Vacancy-mediated nickel diffusion in hexagonal niobium boride (NbB₂) (space group P6/mmm) (substituting for Nb, as a complex with a vacant Nb site) was studied in r2SCAN, where its Bader charge of Ni in the lowest-energy configuration equals 0.22 e, its μ(Ni) in the lowest-energy state equals 0 Bohr magnetons, its defect-induced volume change upon relaxation, lowest-energy state equals -6.0 Å3, its shortest Ni–B interatomic distance in the most stable configuration equals 2.04 Å and its shortest Ni–Nb interatomic distance in the most stable configuration equals 2.61 Å.
Within r2SCAN, a single interstitial Ni atom in a-LaAlO₃ (q = +3, average of the lowest-energy sites of the cells) (remark: a learned potential made the glass) is found to have a Bader effective charge of Ni, positive for electron loss of 1.28 e and a M_tot of 1 Bohr magnetons.
Within r2SCAN, vacancy-mediated nickel diffusion in hexagonal niobium nitride (NbN) (space group P6̄m2) (substituting for N, as a complex with a vacant N site) is found to have a Bader charge on Ni at the saddle point of -0.98 e, a Ni magnetic moment at the saddle point of 0 Bohr magnetons, a defect relaxation volume in the saddle-point configuration of 11.0 Å3, a closest Ni-Nb contact in the saddle-point configuration of 2.28 Å and a closest Ni-N contact in the saddle-point configuration of 2.94 Å.
a single Ni impurity atom in fluorosilicate glass (FSG) (SiOF) with 7% F (charge state 0, averaged over cells) was studied in r2SCAN (remark: the glass is a bond-switching model), where its Bader net charge qB of Ni at the top of the migration barrier equals 0.20 e, its net spin moment at the transition state of migration equals 0.0 Bohr magnetons, its distance between Ni and the closest neighboring atom in the activated state of migration equals 1.87 Å and its strain energy of the amorphous host at the migration saddle point equals 1.16 eV.